Simulation summary

1. aqueous [Al(HCO3)(OH)(H2O)4]⁺, octahedral, singlet, ligand bound by 1 O, protonated at O; ligand, in any protonation state: carbonate: ωB97M-V/SMD//B3LYP-D4 with no outer waters Wiberg bond order from Al to the ligand's O 0.42, Wiberg bond order from Al to hydroxide 0.59, lowest Wiberg bond order from Al to water 0.33, highest Wiberg bond order from Al to water 0.35